- reaction Ni(dmap)2* → Ni(CH3N(CH3)CH2C(CH3)O)(dmap)* + H* on Al/Ni-terminated NiAl(110) precovered with 11.0 H per nm², 1.64 nm² cell, dmap: 1-dimethylamino-2-propoxide: harmonic transition-state theory on rev-vdW-DF2 (remark: this method missed its lab check on clean surfaces' barriers; the saddle has no imaginary mode on a rigid slab; any barrier to entering the layer is left out; may be too fast, as any rise to the separated fragments isn't counted) log10 of the reactive uptake coefficient at 300 °C, excluding site blocking by the layer -2.6
- gaseous In(CF3), name: (trifluoromethyl)indium: G0W0@ωB97X-D3(BJ)//ωB97X-D3(BJ) (remark: not checked against measurements) ionization energy of occupied level 8, counted from the highest, degenerate levels grouped 22.1 eV, ionization energy of occupied level 9, counted from the highest, degenerate levels grouped 25.3 eV, ionization energy of occupied level 10, counted from the highest, degenerate levels grouped 36.8 eV, ionization energy of occupied level 11, counted from the highest, degenerate levels grouped 39.2 eV
- 2H-MoTe2 (P63/mmc) with I on 2.08% of the Te sites (5.4×10²⁰ cm⁻³), bulk layered crystal, periodic array of neutral dopants, at the undoped r2SCAN+rVV10 lattice, no spin-orbit coupling: TASK on r²SCAN+rVV10 geometries (remark: not checked against measurements) total magnetic moment per dopant 0.82 Bohr magnetons, I magnetic moment 0.01 Bohr magnetons, spin magnetic moment on the atoms coordinating I 0.89 Bohr magnetons
- monoclinic hafnia (P2₁/c), (S_{O} + Hᵢ) complex, on O bonded to 3 Hf at 2.08 Å on average, magnetization 1 μB per cell at charge 0 and 0 μB per cell at charge -1: DD-r²SCAN (remark: one charge is never the lowest (negative U); such values missed their lab check) Franck–Condon relaxation energy in charge state 0 after a vertical transition from charge state -1 1.57 eV, Huang–Rhys factor S for relaxation in charge state 0 from the geometry of charge state -1 53, effective phonon energy ħΩ in charge state 0, along the 0/-1 configuration coordinate 26 meV, Franck–Condon relaxation energy in charge state -1 after a vertical transition from charge state 0 1.96 eV, Huang–Rhys factor S for relaxation in charge state -1 from the geometry of charge state 0 62, effective phonon energy ħΩ in charge state -1, along the 0/-1 configuration coordinate 29 meV
- gas-phase dissociation YH(tBu)2 → YH(tBu) + tBu: r²SCAN-D4//ωB97X-D3(BJ) (remark: not checked against measurements) 0 K bond dissociation energy 2.24 eV
- non-crystalline Hf₀.₅Zr₀.₅O₂ layer over a non-crystalline SiO₂ underlayer, O atom (bonded to 2 Zr at 2.05 to 2.15 Å and 1 Hf at 2.21 Å; 1.5 Å from the defect's centre; 3.2 Å into the amorphous Hf0.5Zr0.5O2 from the interface) at an O vacancy (charge +2; 2.7 Å into the amorphous Hf0.5Zr0.5O2 from the interface) in a stack: HSE06 ΔSCF (remark: atoms' shifts narrowly missed their lab check; one small model of the interface; includes a wider rearrangement of the stack; atoms move off their sites) E_B(O 1s, with defect) − E_B(O 1s, same atom without defect) 0.46 eV
- a shorted capacitor of tetragonal (P4mm) KNbO3 (001) between NbO2-ended SrNbO3(001) electrodes, 17 cation planes thick, ending in KO, cubic perovskite SrNbO3 strained to fit the film, started as one domain: r²SCAN+rVV10 (remark: not checked against measurements) min. principal electrode strain for lattice matching to the film (tensile > 0) -1.4 %, maximum in-plane principal strain applied to the electrode to match the film (positive for tension) -1.4 %
- β-Si₃N₄(0001) with 6.0 NH₂/nm² and 6.0 NH/nm², band of the scissor of NH2 bonded to Si (4 modes per cell) at the reacting site after the step Ru(dmbd)(CO)3 → Ru(dmbd)(CO)2* + CO (dmbd = 2,3-dimethylbutadiene), cell covering 1.5 square nanometres: rev-vdW-DF2 (remark: not checked against measurements; the product may have lower forms) integrated IR absorption intensity per cell, polarised along the surface normal 81 km/mol
- zinc(II) oxide (ZnO), (Na_{Zn} + Liᵢ) complex, charge state 0, Cs symmetry: r2SCAN meta-GGA (remark: the structure may be metastable in r2SCAN) ⟨d(Li–O)⟩ over 2 O neighbors of the defect Li 1.861 angstrom, total spin moment m_spin 0 Bohr magnetons
- gas-phase conversion of SiBr₄ to SiBr₃OC(CH₃)(O) via protonolysis by CH₃C(O)OH with release of HBr: PW6B95-D3(BJ)//ωB97X-D3(BJ) enthalpy change from reactants to products at 298 K -2.5 kJ mol⁻¹
- aqueous Mo-O scission with OH⁻ as the etching species (MoO₂(OH)-OMoO₂OH cluster for MoO₃), hydrolytic pathway, 1 M etchant, 6 added explicit waters: ωB97M-V/SMD//B3LYP-D4 (remark: this method missed its lab check; the metal has fewer neighbors than in many solids, so may react far more easily than its film; the metal may hold too few waters; ωB97M-V's barriers on metals are below measured ones; forms with a further bridge, which can be much lower, were left out) gas-phase electronic component of the free-energy barrier at 25 °C 49.6 kJ mol⁻¹, implicit solvation term in ΔG‡ (25 °C) -2.4 kJ mol⁻¹, zero-point energy contribution to the Gibbs free energy of activation at 25 °C -6.3 kJ mol⁻¹, thermal enthalpy term in the activation free energy at 25 °C -3.5 kJ mol⁻¹, entropic contribution (−TΔS‡) to the Gibbs free energy of activation at 25 °C 3.9 kJ mol⁻¹
- TiN(111) where the next N layer is entirely NH, reaction N-TiI3* + NH3 → N-TiI2(NH2)* + HI (co-reactant's ligand exchange; following N-H* + TiI4 → N-TiI3* + HI; the grafted Ti is bonded to one N and two NH of the surface), cell cross-section 0.93 nm² parallel to the surface: RPBE//r²SCAN+rVV10 (remark: not checked against measurements; the reference surface isn't in its lowest form) adsorption energy prior to reaction, negative for binding -0.35 eV, overall reaction energy, from separated reactants to separated products 0.90 eV, reaction energy ΔE, separated reactants → separated products, at the most favorable site found 0.75 eV, E_rxn with the gaseous product still adsorbed, relative to the separated reactants 1.15 eV, product desorption energy -0.25 eV
- the reaction CH3CH2I* → C2H5* + I* on Mo(110) precovered with 8.9 Cl per nm², 1.12 nm² cell: harmonic transition-state theory on RPBE//rev-vdW-DF2 (remark: the barrier may be too high, as the path starts above the reactants' lowest state; the saddle is mainly another motion than the bond's breaking; the reactant is unbound in this method, so this means little) log10(k_1/s⁻¹), forward step, T = 200 °C -15.8, log10(k_1/s⁻¹), forward step, T = 300 °C -10.9, log10(k_1/s⁻¹), forward step, T = 400 °C -7.5
- Co(PF₃)₄_ad on the CoSi(100) facet terminated by both Co and Si and already bearing P adatoms at an areal density of 5.1 nm⁻², 1.56 nm² of surface per periodic cell: RPBE//rev-vdW-DF2 (remark: the same calculation in rev-vdW-DF2 missed its lab check on clean surfaces; the surface itself rearranges; an adsorbed state may be short-lived; it binds differently on the clean surface) coverage-induced change in adsorption energy from the clean surface (positive if weaker) 0.58 eV
- antiferrodistortive STO, vanadium replacing Ti, charge -1, spin 1, about C1 symmetry, nucleus: Ti with 6 O at 1.85 to 2.04 Å, 3.87 Å from the atom with the most spin: HSE06 hybrid DFT (remark: some of the distortion may be the host's own) N↑ − N↓ in the atom's Voronoi cell 0.025 electrons, d-orbital spin population in the atom's PAW sphere 0.025 electrons
- InGaZnO4, recoiling O atom, layered, Ga/Zn-ordered structure, axes b < a < c, bonded to 3 In and 1 Zn, 182-atom cell at 0 K, kicked about 3° off [-100], 30° from pointing at a bonded neighbour, on a line that passes 1.1 Å from the In atom 1.9 Å ahead: r²SCAN molecular dynamics (remark: this method missed its lab check in oxides; may be off, as a trajectory didn't conserve energy well; the damage is inferred, as a replacement chain ran right across the periodic cell; may depend on the k-points and the cell's size; from the kinematics of one head-on collision with a free atom) minimum incident Xe ion energy to transfer the threshold displacement energy (any surviving defect) 42.3 eV, electron beam energy threshold for any lasting displacement damage 108 keV